Simulation summary

According to GGA-PBE, monoclinic WTa5N6 in #12 has a calculated VBM–CBM gap of 0.00 eV.

At the GGA-PBEsol level, rhombohedral ScGaO3 in #155 shows a calculated VBM–CBM gap of 3.60 eV.